Simulation summary

RbVO<sub>2</sub>(SO<sub>4</sub>)·3H<sub>2</sub>O (P2<sub>1</sub>, monoclinic) by HSE06 → calculated band gap 4.69 eV